Computed values

Within r2SCAN, a (211) slab of cubic TiW2Re (F-43m) is found to have a specific surface energy of 3.56 J/m2.
Within r2SCAN, a (210) slab of tetragonal Ca5Au2N4 (P4/ncc) (remark: may be polar) is found to have a specific surface energy of 0.98 J/m2.
A (001) slab of stolzite (PbWO4) was studied in r2SCAN, where its specific surface energy equals 0.35 J/m2.
Within r2SCAN, a (101) slab of monoclinic MgHg2Te3 (Cc) is found to have a specific surface energy of 0.22 J/m2.
The (111) surface of Zr7Te (Fm-3m) was studied in r2SCAN, where its specific surface energy equals 1.41 J/m2.
A (0001) slab of trigonal MnCoGa (P-3m1) was studied in r2SCAN, where its specific surface energy equals 1.52 J/m2.
Within r2SCAN, a (110) slab of cubic ordered Ga0.75Al0.25Sb (P-43m) is found to have a specific surface energy of 0.59 J/m2.
Within r2SCAN, a (213) slab of tetragonal Ag2MnGeS4 (I-4) (remark: may be polar) is found to have a specific surface energy of 0.56 J/m2.
Within r2SCAN, a (10-2) slab of monoclinic Ag5Au4Zn2 (P2/m) is found to have a specific surface energy of 0.91 J/m2.
Within r2SCAN, a (30-1) slab of monoclinic Cu2ZnSiSe2S2 (C2) is found to have a specific surface energy of 0.51 J/m2.
Within r2SCAN, a (101) slab of tetragonal Mn6FeRh (P4/mmm) is found to have a specific surface energy of 2.03 J/m2.
Within r2SCAN, a (0001) slab of hexagonal Mg2RhGe (P63/mmc) is found to have a specific surface energy of 0.85 J/m2.
A (110) slab of B2 PdIn was studied in r2SCAN, where its specific surface energy equals 0.88 J/m2.
A (010) slab of orthorhombic Al5As3S3 (Pmm2) was studied in r2SCAN, where its specific surface energy equals 0.81 J/m2.
Within r²SCAN+rVV10, a (110) slab of orthorhombic Li4Ba3As4 (Immm) is found to have a specific surface energy of 0.67 J/m2.
A (310) slab of tetragonal Ta5W4 (I4/mmm) was studied in r²SCAN+rVV10, where its specific surface energy equals 3.75 J/m2.